Simulation summary

At the HSE06 level, Ca2SnO4 (Pbam, #55) shows a net magnetization of 0.00 μB per atom.
According to r²SCAN, HfB (R-3m, #166) has a net magnetization of 0.00 μB per atom.
At the r2SCAN+D4 level, Y2GeI2 (R-3m, #166) shows a net magnetization of 0.00 μB per atom.
At the HSE06 level, Ga4HfSn2GeO14 (P1, #1) shows a net magnetization of 0.00 μB per atom.